Simulation summary

HSE06 predicts that ordered Cd₀.₄Hg₀.₄Zn₀.₂S in R3m has a lowest optical phonon frequency at Γ (imaginary shown as negative) of 24.00 cm^-1.

PBEsol predicts that ordered SrSe₀.₂₅S₀.₇₅ in Cmmm has a static relative permittivity of 11.6.

r²SCAN+D3(BJ) gives ordered AlAs₀.₂₅Sb₀.₇₅ in I4̄2m a calculated E_gap of 1.40 eV.

r2SCAN gives RbIF in I4/mmm (remark: without LO-TO splitting) a highest phonon wavenumber at q = 0 (without LO–TO splitting) of 262 cm^-1.

G0W0+BSE gives LiBGeO₄ in I4̄ an electron–hole binding energy of the lowest direct excitonic state of 1.091 eV, a lowest bright exciton energy of 7.767 eV and a n at 589 nm including e–h interaction of 1.671. As measured, LiBGeO4 (I-4) has a refractive index of 1.6914 (at 589 nm, greatest principal value).

r²SCANh predicts that KYIn2Cl6 in R3 has a calculated E_gap of 4.62 eV.

PET-OMAD-S (machine-learned potential) predicts that HfOsIrAl in F4̄3m has a G_VRH of 115.4 GPa, a modulus of elasticity (Hill average) of 296.1 GPa, a C11 of 367.9 GPa, a C12 of 157.6 GPa, a C44 of 122.7 GPa and an isotropic Poisson ratio (VRH) of 0.283.

r2SCAN gives ordered ZnSe₀.₄Te₀.₆ in I4̄m2 an electron band mass of 0.12 m_e.

r2SCAN gives Nb2NiPt3 in C2 an electronic density of states near the Fermi level (within about 0.4 eV) of 0.607 states/eV per atom, a G_VRH of 99.78 GPa, a modulus of elasticity (Hill average) of 264.3 GPa, a maximum zone-centre vibrational frequency of the computational cell of 260.0 cm^-1, an isotropic Poisson ratio (VRH) of 0.324 and a polycrystalline longitudinal elastic wave velocity v_l of 5.036 km s⁻¹.

HSE06 predicts that ordered AgTe₀.₅S₀.₅ in Cmc2₁ has an electronic density of states near the Fermi level (within about 0.2 eV) of 0.052 states/eV per atom.

HSE06+BSE predicts that Y₂CN₂O₂ in P3̄m1 has an electron–hole binding energy of the lowest direct excitonic state of 0.717 eV and a n at 589 nm including e–h interaction of 2.100.

DD-PBE0 gives YAP (YAlO₃) a calculated E_gap of 8.22 eV.

BEEF-vdW gives Gd2Si2O7 in C2/m (at 10 GPa) a net magnetic moment μ of 1.27 μ_B/atom.

r²SCAN+SOC gives PbGeTe₄ in I422 ((001) plane strained biaxially by -0.5%) a volume of 31.2 Å³/atom.

LDA predicts that NaLi₂Sb in R3m has a ΔH_f of -0.54 eV per atom.

HSE06 gives Y₆In₂GaP₃ in C2/m ((010) plane strained biaxially by +1%) a volume of 26.0 Å³/atom.

MS2 predicts that YAg2Si2 in I4/mmm has an electronic density of states near the Fermi level (within about 0.2 eV) of 0.200 states/eV per atom.

PET-OMAD-S (machine-learned potential) predicts that MoPd₃ in Pmm2 has a G_VRH of 78.01 GPa, a modulus of elasticity (Hill average) of 209.6 GPa, an isotropic Poisson ratio (VRH) of 0.344, a polycrystalline longitudinal elastic wave velocity v_l of 5.260 km s⁻¹, an aggregate shear-wave velocity V_S of 2.567 km s⁻¹ and a Θ_D (elastic) of 351.6 K.

LDA predicts that CdAlGaSe₃Te in P1 ((100) plane strained biaxially by +1.5%) has a strain-induced change in total energy of 2.716 meV/atom and a mean in-plane stress (negative in compression) of 1.081 GPa.

MEAM (force field) predicts that D03-ordered Fe₃Al ((111) plane strained biaxially by +2.4%) has a volume of 12.4 Å³/atom.

HSE06 gives K₂FeGeTe₄ in I4̄2m (+1% [001] uniaxial strain) a calculated E_gap of 1.03 eV.

r2SCAN predicts that Nb₂CrMn in Fm3̄m (-2% [001] uniaxial strain) (remark: without LO-TO splitting) has a highest phonon wavenumber at q = 0 (without LO–TO splitting) of 280 cm^-1.

LDA predicts that ordered Mg₀.₂Cd₀.₂Zn₀.₆O in R3m (remark: doubtful: it includes the strain energy of another functional's geometry) has a ΔH_f of -1.83 eV per atom.

LDA predicts that Sc₂SiGeO₇ in Cm (-2.25% (001) biaxial strain, out-of-plane dimension fixed) has a calculated E_gap of 4.62 eV.

rVV10 predicts that ordered WReTe₀.₅S₀.₅Se₃ in Pm (remark: doubtful: the cell and its end members may not have kept one structure) has a ΔE_mix vs. Pmn21 WReSSe₃ and Pmn21 WReTeSe₃ of 2.802 meV/atom.

HSE06+D3(BJ) gives TiSnPtS₆ in P3m1 (using the TiSnPtSe₆ cell parameters) a calculated E_gap of 0.99 eV.

r²SCAN+rVV10 gives ordered Hf₀.₅Zr₀.₅S₂ in C2/c a calculated direct gap E_g,dir of 1.410 eV.

AM05 predicts that Pb₇Sn₃ in C2/m (remark: doubtful: it includes the strain energy of another functional's geometry) has a ΔH_f of 0.00 eV per atom.

WC gives Ti₂RhSi₂ in P4/mbm (remark: doubtful: it includes the strain energy of another functional's geometry) a ΔH_f of -0.94 eV per atom.

r2SCAN gives PdNi₄AlP in P4/mmm an electronic density of states near the Fermi level (within about 0.2 eV) of 0.172 states/eV per atom.

rev-vdW-DF2 predicts that BaAu₂SiTe₃Se in Cm (remark: doubtful: the gap is so narrow that the bands may be inverted) has an electron band mass of 0.09 m_e.

PBEsol predicts that V₈Rh in I4/mmm has a C33 of 322.4 GPa, a C44 of 53.50 GPa, an isotropic Poisson ratio (VRH) of 0.366, a polycrystalline longitudinal elastic wave velocity v_l of 6.407 km s⁻¹, an aggregate shear-wave velocity V_S of 2.943 km s⁻¹ and a Θ_D (elastic) of 420.8 K.